According to HSE06 on r2SCAN geometries, an O atom (of a hydroxyl; neighbours Zn at 1.95 Å (which has 4 O), Zn at 2.07 Å (4 O), In at 2.35 Å (6 O); H at 0.969 Å; 0.97 Å from the defect) at interstitial H (charge +1; as a hydroxyl; nearest metals Zn at 2.4 Å, Zn at 2.5 Å, In at 2.7 Å, Ga at 3.5 Å and In at 3.6 Å) in amorphous InGaZnO4 of low density (5.24 g/cm³) (remark: such values missed their lab check; a learned potential made the glass) has a ¹⁷O QCC (C_Q) of -6.50 MHz and an EFG tensor asymmetry of 0.31. At the HSE06 on r2SCAN geometries level, an O atom (bonded to 3 In; 2.26 Å from the defect) at an O vacancy (charge +2; the missing O was bonded to 3 In and 1 Ga; nearest metals Ga at 2.1 Å, In at 2.2 Å, In at 2.6 Å, In at 2.6 Å and Ga at 3.3 Å) in amorphous In-Ga-O with In:Ga = 2:1 (remark: such values missed their lab check; a learned potential made the glass) shows a ¹⁷O QCC (C_Q) of 6.19 MHz. According to DFT (r2SCAN), an O atom (bonded to 3 In and 1 Zn; 2.95 Å from the defect) at interstitial H (charge -1; as a hydroxyl; nearest metals Zn at 2.4 Å, Zn at 2.5 Å, Zn at 2.5 Å, Zn at 2.5 Å and Zn at 2.6 Å) in amorphous In-Zn-O with In:Zn = 1:5 (remark: such values missed their lab check; a learned potential made the glass; it may ionize in a larger cell; metals trap two of the electrons, and in HSE06 such forms are almost never as stable as charge +1) has a ¹⁷O QCC (C_Q) of 3.25 MHz and an EFG tensor asymmetry of 0.27. At the DFT (r2SCAN) level, an O atom (bonded to 2 In and 1 Ga; 2.68 Å from the defect) at an O vacancy holding one H (charge -1; as H on metal; the missing O was bonded to 1 In, 1 Ga and 2 Zn; nearest metals Zn at 2.1 Å, In at 2.3 Å, Zn at 2.3 Å, Ga at 2.5 Å and Ga at 3.4 Å) in amorphous In-Ga-Zn-O (In:Ga:Zn = 1:1:2) (remark: such values missed their lab check; a learned potential made the glass; metals trap two of the electrons, and in HSE06 such forms are almost never as stable as charge +1; includes a lasting rearrangement of the glass) shows a ¹⁷O QCC (C_Q) of -5.18 MHz and an EFG tensor asymmetry of 0.49. According to r2SCAN with semicore states, an O atom (bonded to 1 In and 2 Ga at 1.89 to 2.17 Å) in amorphous In-Ga-Zn-O (In:Ga:Zn = 2:1:1) (defect-free, quenched sample 5) (remark: such values missed their lab check; a learned potential made the glass) has a ¹⁷O QCC (C_Q) of 5.73 MHz. According to LAK on r2SCAN geometries, an O atom (bonded to 2 In, 1 Ga and 1 Zn; 3.14 Å from the defect) at interstitial H (charge +1; as a hydroxyl; nearest metals Zn at 2.3 Å, Zn at 2.5 Å, In at 2.7 Å, Ga at 2.9 Å and Ga at 3.0 Å) in amorphous In-Ga-Zn-O (In:Ga:Zn = 2:2:1) (remark: such values missed their lab check; a learned potential made the glass; includes a lasting rearrangement of the glass) has a ¹⁷O QCC (C_Q) of 2.37 MHz. At the DFT (r2SCAN) level, an O atom (bonded to 3 Ga at 1.82 to 2.06 Å) in amorphous Ga-Zn-O with Ga:Zn = 2:1 (defect-free, quenched sample 1) (remark: such values missed their lab check; a learned potential made the glass) shows a ¹⁷O QCC (C_Q) of 5.35 MHz and an EFG tensor asymmetry of 0.67. At the r2SCAN with semicore states level, an O atom (bonded to 3 Ga at 1.81 to 2.04 Å) in amorphous In-Ga-Zn-O (In:Ga:Zn = 1:2:1) (defect-free, quenched sample 2) (remark: such values missed their lab check; a learned potential made the glass) shows a ¹⁷O QCC (C_Q) of 5.53 MHz. According to LAK on r2SCAN geometries, an O atom (bonded to 3 In and 1 Zn at 2.04 to 2.22 Å) in amorphous In-Zn-O with In:Zn = 1:1 (defect-free, quenched sample 3) (remark: such values missed their lab check; a learned potential made the glass) has a ¹⁷O QCC (C_Q) of -1.87 MHz. At the DFT (r2SCAN) level, an O atom (bonded to 4 In at 2.08 to 2.65 Å) in amorphous In-Ga-O with In:Ga = 3:1 (defect-free, quenched sample 1) (remark: such values missed their lab check; a learned potential made the glass) shows a ¹⁷O QCC (C_Q) of 2.86 MHz and an EFG tensor asymmetry of 0.89. According to LAK on r2SCAN geometries, an O atom (bonded to 2 In and 1 Zn at 1.92 to 2.17 Å) in amorphous In-Ga-Zn-O (In:Ga:Zn = 3:1:1) (defect-free, quenched sample 1) (remark: such values missed their lab check; a learned potential made the glass; the sign means little, as η is near 1) has a ¹⁷O QCC (C_Q) of -2.45 MHz. According to LAK on r2SCAN geometries, an O atom (neighbours In at 2.07 Å (which has 6 O), In at 2.09 Å (5 O), In at 2.11 Å (5 O); 2.71 Å from the defect) at interstitial H (charge -1; as H on metal; nearest metals In at 2.0 Å, In at 2.0 Å, In at 2.6 Å, In at 2.8 Å and In at 3.4 Å) in In2O3 with an amorphous structure (remark: such values missed their lab check; a learned potential made the glass; usually not the lowest form at this charge) has a ¹⁷O QCC (C_Q) of 4.19 MHz and an EFG tensor asymmetry of 0.81. At the HSE06 on r2SCAN geometries level, an O atom (bonded to 3 In at 2.08 to 2.10 Å) in amorphous In-Ga-Zn-O (In:Ga:Zn = 4:2:3) (defect-free, quenched sample 2) (remark: such values missed their lab check; a learned potential made the glass) shows a ¹⁷O QCC (C_Q) of 6.02 MHz. At the DFT (r2SCAN) level, an O atom (bonded to 1 Ga and 2 Zn; 3.00 Å from the defect) at an O vacancy (charge 0; the missing O was bonded to 2 Ga and 2 Zn; nearest metals Ga at 1.4 Å, Ga at 1.6 Å, Zn at 2.1 Å, Zn at 2.5 Å and Zn at 3.3 Å) in amorphous In-Ga-Zn-O (In:Ga:Zn = 1:3:6) (remark: such values missed their lab check; a learned potential made the glass) shows a ¹⁷O QCC (C_Q) of 4.49 MHz and an EFG tensor asymmetry of 0.80. At the LAK on r2SCAN geometries level, an O atom (bonded to 1 Ga and 2 Zn at 1.90 to 1.92 Å) in amorphous In-Ga-Zn oxide (In:Ga:Zn = 2:1:3) (defect-free, quenched sample 2) (remark: such values missed their lab check; a learned potential made the glass) shows a ¹⁷O QCC (C_Q) of 4.49 MHz. According to DFT (r2SCAN), an O atom (bonded to 1 In and 2 Ga; 3.87 Å from the defect) at interstitial H (charge +1; as a hydroxyl; nearest metals Zn at 2.2 Å, Ga at 2.5 Å, Ga at 2.8 Å, Zn at 2.8 Å and In at 3.0 Å) in amorphous In-Ga-Zn-O (In:Ga:Zn = 3:1:2) (remark: such values missed their lab check; a learned potential made the glass; the sign means little, as η is near 1) has a ¹⁷O QCC (C_Q) of -4.74 MHz and an EFG tensor asymmetry of 0.91. According to LAK on r2SCAN geometries, an O atom (bonded to 3 Ga; 3.52 Å from the defect) at interstitial H (charge +1; as a hydroxyl; nearest metals Ga at 2.4 Å, Ga at 2.4 Å, Ga at 2.7 Å, Ga at 2.8 Å and Ga at 3.0 Å) in amorphous In-Ga-O with In:Ga = 1:2 (remark: such values missed their lab check; a learned potential made the glass; includes a lasting rearrangement of the glass) has a ¹⁷O QCC (C_Q) of 5.67 MHz. According to LAK on r2SCAN geometries, an O atom (bonded to 2 Ga and 1 Zn; 2.45 Å from the defect) at an O vacancy holding two H (charge +2; as one H on metal and a hydroxyl; the missing O was bonded to 1 In and 2 Ga; nearest metals Ga at 2.0 Å, In at 2.0 Å, Ga at 2.5 Å, Zn at 3.5 Å and Ga at 3.5 Å) in amorphous In-Ga-Zn-O (In:Ga:Zn = 2:3:1) (remark: such values missed their lab check; a learned potential made the glass) has a ¹⁷O QCC (C_Q) of 4.84 MHz. According to DFT (r2SCAN), an O atom (bonded to 2 Ga and 1 Zn; 3.66 Å from the defect) at an O vacancy holding one H (charge -1; as H on metal; the missing O was bonded to 3 Ga; nearest metals Ga at 1.6 Å, Ga at 1.8 Å, Ga at 2.1 Å, Ga at 3.4 Å and Ga at 3.4 Å) in amorphous Ga-Zn-O with Ga:Zn = 5:1 (remark: such values missed their lab check; a learned potential made the glass; metals trap two of the electrons, and in HSE06 such forms are almost never as stable as charge +1) has a ¹⁷O QCC (C_Q) of 5.22 MHz and an EFG tensor asymmetry of 0.43. According to DFT (r2SCAN), an O atom (bonded to 3 In and 1 Ga; 2.52 Å from the defect) at interstitial H (charge -1; as a hydroxyl; nearest metals In at 2.6 Å, Ga at 2.7 Å, In at 2.7 Å, In at 2.7 Å and In at 2.8 Å) in amorphous In-Ga-Zn-O (In:Ga:Zn = 10:1:1) (remark: such values missed their lab check; a learned potential made the glass; it may ionize in a larger cell; metals trap two of the electrons, and in HSE06 such forms are almost never as stable as charge +1) has a ¹⁷O QCC (C_Q) of 2.32 MHz and an EFG tensor asymmetry of 0.64. According to r2SCAN with semicore states, an O atom (bonded to 3 In and 1 Zn at 2.10 to 2.28 Å) in amorphous In-Ga-Zn-O (In:Ga:Zn = 2:1:2) (defect-free, quenched sample 4) (remark: such values missed their lab check; a learned potential made the glass) has a ¹⁷O QCC (C_Q) of 3.76 MHz. According to DFT (r2SCAN), an O atom (bonded to 4 Zn; 3.02 Å from the defect) at an O vacancy holding one H (charge +1; as H on metal; the missing O was bonded to 4 Zn; nearest metals Zn at 2.0 Å, Zn at 2.0 Å, Zn at 2.0 Å, Zn at 3.0 Å and Zn at 3.4 Å) in amorphous In-Ga-Zn-O (In:Ga:Zn = 1:1:4) (remark: such values missed their lab check; a learned potential made the glass; the sign means little, as η is near 1) has a ¹⁷O QCC (C_Q) of -1.66 MHz and an EFG tensor asymmetry of 0.96. According to LAK on r2SCAN geometries, an O atom (bonded to 2 In, 1 Ga and 1 Zn; 3.65 Å from the defect) at an O vacancy (charge 0; the missing O was bonded to 2 In, 1 Ga and 1 Zn; nearest metals In at 1.6 Å, In at 2.0 Å, Zn at 2.5 Å, Ga at 2.8 Å and Zn at 3.6 Å) in amorphous In-Ga-Zn-O (In:Ga:Zn = 5:1:3) (remark: such values missed their lab check; a learned potential made the glass) has a ¹⁷O QCC (C_Q) of 2.94 MHz. According to HSE06 on r2SCAN geometries, an O atom (bonded to 3 In and 1 Ga; 3.31 Å from the defect) at interstitial H (charge +1; as a hydroxyl; nearest metals Zn at 2.4 Å, Ga at 2.5 Å, In at 2.6 Å, In at 2.9 Å and Ga at 3.0 Å) in amorphous In-Ga-Zn oxide (In:Ga:Zn = 3:2:1) (remark: such values missed their lab check; a learned potential made the glass) has a ¹⁷O QCC (C_Q) of -2.05 MHz.